stage-1 CsC<sub>8</sub>(0001) (another cut) was studied in r2SCAN, where its surface energy γ equals 0.25 J/m².
RbLa2Te3 [P63/mmc] was studied in r2SCAN+rVV10, where its cell volume per atom equals 37.9 Å³/atom.